Computed values

Q: What does rev-vdW-DF2 give for Al(Me-amd)(CH3)2 adsorbed on Ru(10-11) (Me-amd: N,N'-dimethylacetamidinate) (remark: some starts fell apart, so it may be short-lived)?
A: The nearest surface Ru distance from adsorbate Al is 2.49 Å, the nearest surface Ru distance from adsorbate C is 2.15 Å, the nearest surface Ru distance from adsorbate H is 1.85 Å, the nearest surface Ru distance from adsorbate N is 2.10 Å, the length of the longest Al-C bond within the adsorbed species is 2.31 Å and the d(C–H) in the adsorbate is 1.18 Å.